Calculated properties

[SevenNet-0 (machine-learned potential)] SrMnPt (Imma) (remark: not the ground state): ΔE_f = -0.21 eV/atom
[r²SCAN] Cd2InAl3O8 (Cm) (remark: doubtful: it includes the strain energy of another functional's geometry): ΔE_f = -2.36 eV/atom
[GGA-PBEsol] Zr3Si3P8 (P-6): ΔE_f = -0.24 eV/atom
[SCAN] AuGaO3 (C2/c) (remark: doubtful: it includes the strain energy of another functional's geometry): ΔE_f = -1.03 eV/atom
[GGA-PBE] Ba3TiSn2O9 (P-3m1) (remark: doubtful: it includes the strain energy of another functional's geometry): ΔE_f = -2.47 eV/atom
[GGA-PBE] Pb2CuZnO4 (P4/mmm): ΔE_f = -0.84 eV/atom
[GGA-PBE] Te2Ta2S9 (Fdd2) (remark: doubtful: it includes the strain energy of another functional's geometry): ΔE_f = -0.33 eV/atom
[rev-vdW-DF2] ZrHf2S6 (P-3m1): ΔE_f = -1.72 eV/atom